Computed values

formula & system & functional & remark & only stable charge state within the gap of amorphous InGaZnO$_{4}$ [e] \\
\hline
an O vacancy near the interface of amorphous SiO2 on amorphous InGaZnO4 (model 2) & 6.4 Å into the amorphous InGaZnO4 from interface 2 & HISS & one site in one model; shallow levels aren't counted; includes a wider rearrangement of the stack; a lower structure may be missing & 2 \\